According to TM, the (110) surface of Pd3CuGa2 (P4/mmm) (8.9 Å film) has a theoretical E<sub>gap</sub> of 0.00 eV.
At the optPBE-vdW level, a Hf<sub>5</sub>C<sub>4</sub>N(001) slab (I4/m, No. 87) (9.2 Å film) shows a theoretical E<sub>gap</sub> of 0.00 eV.
At the HSE06 hybrid DFT level, a neutral silver vacancy defect (next to 6 Ag, 5 Au and 1 Pt) in PtAu<sub>3</sub>Ag<sub>4</sub> (P-1, No. 2) (32-atom cell, from the pure elements) (remark: doubtful: it includes the strain energy of another functional's geometry) shows an energy of formation of 0.69 eV.
At the MS1 level, Ta<sub>3</sub>NbN<sub>5</sub> (Cm, No. 8) shows a density of states within about 0.4 eV of the Fermi energy of 0.189 states/eV per atom.